{"formula": "neutral OV center in 3C-SiC with a back C atom under (−1, −1, −1)% strain", "xc": "ΔSCF r2SCAN", "zero-phonon energy E_ZPL [eV]": 1.158}